Computed values

CFC-12 (CCl₂F₂) (Fdd2); HSE06+D3; distance from Cl to its farthest first-shell neighbor 1.741 angstrom
chlorine (Cl) (Cmce), ε_[100] = +2.25%, uniaxial; HSE06+D3; distance from Cl to its farthest first-shell neighbor 1.971 angstrom; mean transverse normal strain -0.571 %